DFT results

Q: What does ωB97M-V//ωB97X-D3(BJ) give for the gas-phase dissociation NiCl2(cod)⁻ → NiCl(cod) + Cl⁻ (cod: 1,5-cyclooctadiene) (remark: not checked against measurements)?
A: The dissociation energy at 0 K is 1.40 eV.

Q: What does DD-PBE0 on HSE06 geometries give for an aluminum dopant on a tin site (Al_Sn) in rutile SnO₂ (charge 0, spin 1/2, about C2v symmetry, nucleus: O with 1 Al at 2.12 Å and 2 Sn at 2.21 Å, with the most spin)?
A: The isotropic ¹⁷O hyperfine coupling a is -50.8 MHz, the axial ¹⁷O hyperfine coupling b (A∥ = a + 2b) is -128 MHz, the quadrupole coupling eQVzz/h of ¹⁷O is -12.7 MHz and the net spin on the atom (in its Voronoi cell) is 0.874 electrons.

Q: What does HSE06 hybrid DFT give for an iron dopant on an indium site (Fe_In) in cubic In₂O₃ (charge 0, spin 5/2, on the In site with 6 O at a mean 2.19 Å, about C2 symmetry, nucleus: O with 1 Fe at 2.02 Å and 3 In at 2.21 to 2.24 Å, 2.02 Å from the atom with the most spin, mean of 2 alike)?
A: The isotropic ¹⁷O hyperfine coupling a is -11.6 MHz, the axial ¹⁷O hyperfine coupling b (A∥ = a + 2b) is -2.54 MHz, the quadrupole coupling eQVzz/h of ¹⁷O is 1.66 MHz, the field-gradient asymmetry η is 0.11, the net spin on the atom (in its Voronoi cell) is 0.118 electrons and the net s spin on the atom (in its PAW sphere) is 0.007 electrons.

Q: What does transition-state theory with Eckart tunneling on r²SCAN-D4//ωB97X-D3(BJ) (ωB97X-V for some structures) give for the gas-phase reaction MoOF4 + cyclo[OSiH2OSiH2OSiH2OSiH2] → MoO(OSiH2OSiH2OSiH2OSiH2F)F3 (second reactant: a molecular model of a siloxane ring of four Si; surface modeled: silica) (remark: not checked against measurements)?
A: The log10 of the rate constant in cm³ molecule⁻¹ s⁻¹ (100 °C, high-pressure limit) is -18.9, the log10 of the rate constant in cm³ molecule⁻¹ s⁻¹ (200 °C, high-pressure limit) is -18.1, the log10 of the rate constant in cm³ molecule⁻¹ s⁻¹ (300 °C, high-pressure limit) is -17.5 and the log10 of the rate constant in cm³ molecule⁻¹ s⁻¹ (400 °C, high-pressure limit) is -17.1.

Q: What does LAK on r²SCAN geometries give for an O vacancy holding one H (charge 0; as H on metal; the missing O was bonded to 2 Ga and 1 Zn; nearest metals Ga at 1.8 Å, Zn at 2.0 Å, Ga at 2.2 Å, Ga at 2.6 Å and Ga at 2.8 Å) in amorphous Ga-Zn oxide (Ga:Zn = 5:1) (remark: not checked against measurements; a learned potential made the glass; this form is never the stable one in HSE06)?
A: The standard deviation of the whole ESR pattern from In, Ga and H hyperfine splittings is 79.6 mT, the standard deviation of the whole ESR pattern from In, Ga and H hyperfine splittings (without the nucleus that adds most) is 5.2 mT and the participation ratio of the spin (as a share of a cell of about 170 atoms) is 0.046.

Q: What does transition-state theory on r²SCAN+rVV10 give for the reaction Mo(NMe2)4 → C8H23MoN4* + H* (by C-H scission; Mo(NMe2)4 = tetrakis(dimethylamido)molybdenum) on bare Co(0001) slab (lateral cell area 0.84 nm², under 10 Pa of gas) (remark: this method missed its lab check on sticking probabilities; crowded by its periodic images; with estimated vibrations)?
A: The log10 of the net rate per site in s⁻¹, ignoring competing reactions (150 °C) is 4.2, the log10 of the net rate per site in s⁻¹, ignoring competing reactions (250 °C) is 4.1, the log10 of the net rate per site in s⁻¹, ignoring competing reactions (350 °C) is 4.1 and the log10 of the net rate per site in s⁻¹, ignoring competing reactions (450 °C) is 4.1.

Task: estimate the RPBE//rev-vdW-DF2 result for the decomposition of chemisorbed or physisorbed AlH₂I to surface-bound AlH₂ and I on Al/Co-terminated CoAl(110) (remark: this method puts whole depositions too far uphill).
Answer: reaction energy (each species adsorbed separately) 0.08 eV

Task: estimate the r²SCAN+rVV10 result for 3-atom gold cluster on the (111) surface of platinum (lowest-energy geometry found, no chemical reaction with the support) (remark: this method missed its lab check; the program warned about an electronic state).
Answer: binding energy per atom against isolated adatoms (positive if bound) 0.16 eV, energy to detach one atom as an isolated adatom 0.32 eV, energy per atom relative to the bulk metal 0.30 eV and binding energy per atom against free atoms (positive if bound) 3.52 eV